With r2SCAN+rVV10, we obtain for the K₂CuVSe₄ (100) surface (space group Fddd) (5.5-Å-thick slab) an ionisation energy of 4.0 eV. With r2SCAN+D3(BJ)-ATM, we obtain for a 2D sheet of CdI2-type calcium iodide (1-layer) an ionisation energy of 7.0 eV. With r2SCAN+SOC, we obtain for the GaGe₂Sb (110) surface (space group I4̄2d) (4.2-Å-thick slab) an ionisation energy of 4.8 eV. With r²SCAN, we obtain for the copper indium sulfide (010) surface (space group Pna2₁) (15.5-Å-thick slab) an ionisation energy of 5.2 eV. In the lab, CuInS2 (I-42d) shows an ionisation energy of 5.05 eV. Calculations on the BaNiGe (010) surface (space group Pnma) (4.2-Å-thick slab) with HISS+SOC yield an ionisation energy of 2.7 eV. With HSE, we obtain for the Pb₃Sn₂S₂Se₃ (112̄0) surface (space group R3m) (8.4-Å-thick slab) (remark: doubtful: the cells may differ in a second way, such as a distortion that only some of them made, so their differences needn't come from the stated change) an ionisation energy of 4.8 eV. With BEEF-vdW, we obtain for a (112̄0) surface slab of FrLuSe₂ (film thickness ~8 Å, plane indexed on the ordered lattice, Tl replacing the outermost Fr atoms) an ionisation energy of 5.2 eV. Calculations on a 2D sheet of tin diselenide (space group R3̄m) (1-layer) with r²SCAN yield an ionisation energy of 6.3 eV. Calculations on a 2D sheet of HgVO₃ (space group P1̄) (2 ML) with r2SCAN+rVV10 yield an ionisation energy of 7.9 eV. Calculations on the Sn₃As₂S₆ (101̄1) surface (space group P3̄) (13.2-Å-thick slab) with r²SCAN yield an ionisation energy of 4.8 eV. Calculations on a 2D sheet of Bi₂SbGaTe₆ (space group Pm) (1-layer) with DFT-LDA (remark: doubtful) yield an ionisation energy of 5.1 eV. Calculations on the (100) surface of K2MgGeS4 (space group C2) (10.6 Å film) with r²SCAN yield an ionisation energy of 5.9 eV. With HSE, we obtain for the Li₃CeSb₂ (101̄0) surface (space group P3̄m1) (11.8-Å-thick slab) an ionisation energy of 4.0 eV. With r²SCAN, we obtain for a (001) film of Ba2CuP2O8 (about 13 Å thick, with Se for the outermost O) an ionisation energy of 6.1 eV. Calculations on a 2D sheet of YGaI₄ (space group C2/m) (2 ML) with HISS yield an ionisation energy of 5.9 eV. With HISS+SOC, we obtain for the Ga₂Al₂P₃As (112̄0) surface (space group P3m1) (9.7-Å-thick slab) an ionisation energy of 6.2 eV.